GeSi2N4 in Pm, neutral Ge vacancy (site 2 of 2), 28-atom cell; MS2; computed largest gap near EF: 2.465 eV; computed HOMO-LUMO gap: 0.000 eV